DFT results

| crystal | symmetry | system | method | m$_{e}$* [m_0] |
|---|---|---|---|---|
| YPb2TaO6 | Amm2 | +4.5% uniaxial strain along [010] | PW91 | 0.45 |